Calculations on Lu2HgO4 (C2/m) with r2SCAN yield a mean atomic volume of 14 Å3/atom. With r2SCAN, we obtain for orthorhombic MnTi2B2 (Immm, No. 71) a mean atomic volume of 10 Å3/atom.